Simulation summary

According to r2SCAN+rVV10, one Ne atom in hydrogenated amorphous silicon carbide (SiC:H) with 42% H (modelled as Si40C44H60) (at one cell's bottleneck, in a ring of 12 Si and 12 C atoms, centred 1.52 Å from the nearest atom of the undisturbed glass, closest contact Ne to H 1.95 Å) (remark: not checked against measurements; the glass is a bond-switching model) has a barrier to permeation (highest point of the easiest path through the glass, relative to the free gas) of 0.98 eV, a barrier to diffusion (highest point of the easiest path through the glass, relative to the lowest site) of 1.02 eV and a zero-point correction to the barrier to permeation of 0.03 eV. According to r2SCAN+rVV10, one HCl molecule in BPSG with an atomic ratio B:P:Si = 3:2:14 (modeled as Si28B6P4O75) (remark: not checked against measurements; the glass is a bond-switching model; for the intact gas, which may also react with the glass; in some cells the gas reacts beyond the saddle, or the top is approximate, as no saddle converged) has a barrier to permeation (highest point of the easiest path through the glass, relative to the free gas, median over 5 cells) of 0.94 eV, a barrier to permeation with zero-point energy (highest point of the easiest path through the glass, relative to the free gas, median over 5 cells) of 1.01 eV, a barrier to diffusion (highest point of the easiest path through the glass, relative to the lowest site, median over 5 cells) of 1.47 eV and a barrier to diffusion with zero-point energy (highest point of the easiest path through the glass, relative to the lowest site, median over 5 cells) of 1.49 eV. At the PBE0-D3(BJ) on r2SCAN+rVV10 geometries level, one H2 molecule in amorphous SiOₓ with x = 1.75 (modelled as Si40O70) (at one cell's bottleneck, in a ring of 8 Si and 7 O atoms, centred 2.19 Å from the nearest atom of the undisturbed glass, closest contact H to O 2.22 Å) (remark: not checked against measurements; the glass is a bond-switching model) shows a barrier to permeation (highest point of the easiest path through the glass, relative to the free gas) of 0.34 eV and a barrier to diffusion (highest point of the easiest path through the glass, relative to the lowest site) of 0.49 eV. According to rev-vdW-DF2 on r2SCAN+rVV10 geometries, one NO molecule in vitreous SiO2 (remark: not checked against measurements; a learned potential made the glass; the search can miss sites where the gas takes an electron or reacts) has a barrier to permeation (highest point of the easiest path through the glass, relative to the free gas, median over 5 cells) of 0.67 eV and a barrier to diffusion (highest point of the easiest path through the glass, relative to the lowest site, median over 5 cells) of 0.94 eV. At the PBE0-D3(BJ) on r2SCAN+rVV10 geometries level, one HCl molecule in P-doped silica glass (PSG, atomic P/Si = 1/8, Si32P4O74 supercell) (bottleneck of one cell, ring = 8 Si + 8 O, d(bottleneck center–nearest atom) = 1.66 Å in the unperturbed host, guest–host d_min = 1.91 Å for H···O) (remark: not checked against measurements; the glass is a bond-switching model; for the intact gas, which may also react with the glass) shows a barrier to permeation (highest point of the easiest path through the glass, relative to the free gas) of 1.46 eV and a barrier to diffusion (highest point of the easiest path through the glass, relative to the lowest site) of 1.87 eV. At the PBE0-D3(BJ) on r2SCAN+rVV10 geometries level, one N2 molecule in amorphous Si4O5N2 (at one cell's bottleneck, in a ring of 7 Si, 3 N and 4 O atoms, centred 2.13 Å from the nearest atom of the undisturbed glass, closest contact N to O 2.53 Å) (remark: not checked against measurements; a learned potential made the glass) shows a barrier to permeation (highest point of the easiest path through the glass, relative to the free gas) of 1.16 eV and a barrier to diffusion (highest point of the easiest path through the glass, relative to the lowest site) of 1.23 eV. According to PBE0-D3(BJ) on r2SCAN+rVV10 geometries, one H2O molecule in porous organosilicate glass (SiCOH) with a CH3:Si ratio of 2:3 (Si27C18O45H54 model) (remark: the same calculation in r2SCAN+rVV10 missed its lab check on average over such films; the glass is a bond-switching model; in some cells one of the path's saddles is unconfirmed, so the barrier may be too low, or a lower path may be missing) has a barrier to permeation (highest point of the easiest path through the glass, relative to the free gas, median over 5 cells) of -0.24 eV and a barrier to diffusion (highest point of the easiest path through the glass, relative to the lowest site, median over 5 cells) of 0.20 eV. According to r2SCAN+rVV10, one CO molecule in amorphous silicon oxycarbide with 9% C and no H (modelled as Si42C10O64) (at one cell's bottleneck, in a ring of 9 Si and 9 O atoms, centred 2.43 Å from the nearest atom of the undisturbed glass, closest contact C to O 2.55 Å) (remark: not checked against measurements; the glass is a bond-switching model; for the intact gas, which may also react with the glass) has a barrier to permeation (highest point of the easiest path through the glass, relative to the free gas) of 0.20 eV, a barrier to diffusion (highest point of the easiest path through the glass, relative to the lowest site) of 0.53 eV and a zero-point correction to the barrier to permeation of 0.05 eV. At the PBE0-D3(BJ) on r2SCAN+rVV10 geometries level, one HCl molecule in a-Si:H supercell of composition H12Si108 (hydrogen atomic fraction 10%) (at the bottleneck of a single glass model, 16-ring of Si atoms, centered 1.29 Å from the nearest atom of the undeformed glass, closest gas–glass pair H–H at 1.34 Å) (remark: not checked against measurements; a learned potential made the glass; for the intact gas, which may also react with the glass) shows a barrier to permeation (highest point of the easiest path through the glass, relative to the free gas) of 1.67 eV and a barrier to diffusion (highest point of the easiest path through the glass, relative to the lowest site) of 1.74 eV. According to r2SCAN on r2SCAN+rVV10 geometries, one triplet O2 molecule in hydrogenated amorphous carbon with 36 atomic percent hydrogen (simulated as C96H54) (remark: not checked against measurements; the glass is a bond-switching model; the search can miss sites where the gas takes an electron or reacts; in some cells a lower path may be missing, or another electronic state may be lower, or the top is approximate, as no saddle converged) has a barrier to permeation (highest point of the easiest path through the glass, relative to the free gas, median over 5 cells) of 1.55 eV and a barrier to diffusion (highest point of the easiest path through the glass, relative to the lowest site, median over 5 cells) of 1.34 eV. According to r2SCAN+rVV10, one NH3 molecule in amorphous sp²-bonded BN (at one cell's bottleneck, in a ring of 8 B and 8 N atoms, centred 2.24 Å from the nearest atom of the undisturbed glass, closest contact H to N 2.07 Å) (remark: not checked against measurements; the glass is a bond-switching model; for the intact gas, which may also react with the glass; a lower path may be missing) has a barrier to permeation (highest point of the easiest path through the glass, relative to the free gas) of 1.40 eV, a barrier to diffusion (highest point of the easiest path through the glass, relative to the lowest site) of 2.66 eV and a zero-point correction to the barrier to permeation of 0.14 eV. At the r2SCAN on r2SCAN+rVV10 geometries level, one CH4 molecule in amorphous SiBCN with 8% H (modelled as Si28B24N54C8H10) (at one cell's bottleneck, in a ring of 4 Si, 3 B and 7 N atoms, centred 1.54 Å from the nearest atom of the undisturbed glass, closest contact H to B 1.56 Å) (remark: not checked against measurements; the glass is a bond-switching model; for the intact gas, which may also react with the glass) shows a barrier to permeation (highest point of the easiest path through the glass, relative to the free gas) of 5.23 eV. According to r2SCAN on r2SCAN+rVV10 geometries, one NO molecule in Si44N62H26 supercell representing amorphous SiN:H with 20 at% H (diffusion bottleneck in a single cell, its center 0.99 Å from the closest atom of the guest-free glass, closest contact d(N–Si) = 1.99 Å) (remark: not checked against measurements; the glass is a bond-switching model; the search can miss sites where the gas takes an electron or reacts; for the intact gas, which may also react with the glass; the gas reacts beyond the saddle; the gas is partly an ion, which semilocal DFT favours; some of the gas's spin passes to the glass) has a barrier to permeation (highest point of the easiest path through the glass, relative to the free gas) of 4.15 eV and a barrier to diffusion (highest point of the easiest path through the glass, relative to the lowest site) of 3.92 eV. According to PBE0-D3(BJ) on r2SCAN+rVV10 geometries, one He atom in OSG (SiCOH) with a Si-CH2-Si to Si-O-Si ratio of 1:3 (Si32C16O48H32 cell) (one cell's bottleneck, ring composition 8 Si, 2 C, 6 O, center 2.17 Å from the nearest unperturbed host atom, shortest guest–host distance 2.20 Å (He–H)) (remark: not checked against measurements; the glass is a bond-switching model) has a barrier to permeation (highest point of the easiest path through the glass, relative to the free gas) of 0.20 eV and a barrier to diffusion (highest point of the easiest path through the glass, relative to the lowest site) of 0.24 eV. At the r2SCAN on r2SCAN+rVV10 geometries level, one N2 molecule in amorphous Si2N2O (remark: not checked against measurements; a learned potential made the glass; for the intact gas, which may also react with the glass) shows a barrier to permeation (highest point of the easiest path through the glass, relative to the free gas, median over 5 cells) of 4.74 eV and a barrier to diffusion (highest point of the easiest path through the glass, relative to the lowest site, median over 5 cells) of 3.82 eV. At the r2SCAN on r2SCAN+rVV10 geometries level, one Ar atom in amorphous Si36N22C28H54 (SiCN:H, [H] = 39 at.%) (one cell's bottleneck, ring composition 12 Si, 5 C, 7 N, center 1.4 Å from the nearest unperturbed host atom, shortest guest–host distance 2.29 Å (Ar–H)) (remark: not checked against measurements; the glass is a bond-switching model) shows a barrier to permeation (highest point of the easiest path through the glass, relative to the free gas) of 1.94 eV and a barrier to diffusion (highest point of the easiest path through the glass, relative to the lowest site) of 2.02 eV. According to r2SCAN+rVV10, one H2O molecule in amorphous HfSiO4 (at one cell's bottleneck, centred 1.93 Å from the nearest atom of the undisturbed glass, closest contact H to O 1.71 Å) (remark: not checked against measurements; a learned potential made the glass; for the intact gas, which may also react with the glass; the gas only turns or shifts at the saddle; the barrier is only a lower bound for its path) has a barrier to permeation (highest point of the easiest path through the glass, relative to the free gas) of 0.64 eV, a barrier to diffusion (highest point of the easiest path through the glass, relative to the lowest site) of 2.44 eV and a zero-point correction to the barrier to permeation of 0.13 eV. At the r2SCAN on r2SCAN+rVV10 geometries level, one NO molecule in fluorosilicate glass (SiOF) with 7% F (modelled as Si36F8O68) (at one cell's bottleneck, in a ring of 11 Si and 11 O atoms, centred 2.02 Å from the nearest atom of the undisturbed glass, closest contact O to F 2.61 Å) (remark: not checked against measurements; the glass is a bond-switching model; the search can miss sites where the gas takes an electron or reacts) shows a barrier to permeation (highest point of the easiest path through the glass, relative to the free gas) of 0.56 eV and a barrier to diffusion (highest point of the easiest path through the glass, relative to the lowest site) of 0.67 eV. At the r2SCAN+rVV10 level, one He atom in vitreous InGaZnO4 (at one cell's bottleneck, in a ring of 1 Ga, 1 In, 2 Zn and 4 O atoms, centred 1.58 Å from the nearest atom of the undisturbed glass, closest contact He to Zn 1.85 Å) (remark: not checked against measurements; a learned potential made the glass) shows a barrier to permeation (highest point of the easiest path through the glass, relative to the free gas) of 1.59 eV, a barrier to diffusion (highest point of the easiest path through the glass, relative to the lowest site) of 1.34 eV and a zero-point correction to the barrier to permeation of 0.08 eV. According to r2SCAN on r2SCAN+rVV10 geometries, one Ne atom in organosilicate glass (SiCOH) with CH3/Si = 1/3 (Si30C10O55H30 model) (at the bottleneck of one cell, in a ring of 11 Si and 11 O atoms, centered 1.74 Å from the nearest atom of the unperturbed glass, shortest contact Ne–H 2.16 Å) (remark: not checked against measurements; the glass is a bond-switching model) has a barrier to permeation (highest point of the easiest path through the glass, relative to the free gas) of 0.36 eV and a barrier to diffusion (highest point of the easiest path through the glass, relative to the lowest site) of 0.41 eV. At the r2SCAN+rVV10 level, one CO2 molecule in amorphous SiOCN (hydrogen content 11 at.%, cell composition Si40O40N18C10H14) (at one cell's bottleneck, in a ring of 8 Si, 1 C, 2 N and 5 O atoms, centred 2.17 Å from the nearest atom of the undisturbed glass, closest contact C to H 2.35 Å) (remark: not checked against measurements; the glass is a bond-switching model; for the intact gas, which may also react with the glass) shows a barrier to permeation (highest point of the easiest path through the glass, relative to the free gas) of -0.05 eV, a barrier to diffusion (highest point of the easiest path through the glass, relative to the lowest site) of 0.45 eV and a zero-point correction to the barrier to permeation of 0.04 eV. At the rev-vdW-DF2 on r2SCAN+rVV10 geometries level, one Ne atom in vitreous Nb2O5 (bottleneck of one cell, ring = 7 Nb + 7 O, d(bottleneck center–nearest atom) = 1.89 Å in the unperturbed host, guest–host d_min = 2.26 Å for Ne···O) (remark: not checked against measurements; a learned potential made the glass) shows a barrier to permeation (highest point of the easiest path through the glass, relative to the free gas) of 1.42 eV and a barrier to diffusion (highest point of the easiest path through the glass, relative to the lowest site) of 1.46 eV. According to rev-vdW-DF2 on r2SCAN+rVV10 geometries, one Kr atom in vitreous Si3N4 (bottleneck of one cell, ring = 6 Si + 6 N, d(bottleneck center–nearest atom) = 1.71 Å in the unperturbed host, guest–host d_min = 2.45 Å for Kr···N) (remark: not checked against measurements; a learned potential made the glass; bonds of the glass change) has a barrier to permeation (highest point of the easiest path through the glass, relative to the free gas) of 8.19 eV and a barrier to diffusion (highest point of the easiest path through the glass, relative to the lowest site) of 6.56 eV. According to r2SCAN+rVV10, one Xe atom in hydrogenated amorphous silicon carbonitride (SiCN:H) with 21% H (modelled as Si46N32C26H28) (remark: not checked against measurements; the glass is a bond-switching model; in some cells counted from a lower form of the glass, or the gas only turns or shifts at the saddle) has a barrier to permeation (highest point of the easiest path through the glass, relative to the free gas, median over 5 cells) of 4.49 eV, a barrier to permeation with zero-point energy (highest point of the easiest path through the glass, relative to the free gas, median over 5 cells) of 4.51 eV, a barrier to diffusion (highest point of the easiest path through the glass, relative to the lowest site, median over 5 cells) of 4.28 eV and a barrier to diffusion with zero-point energy (highest point of the easiest path through the glass, relative to the lowest site, median over 5 cells) of 4.29 eV.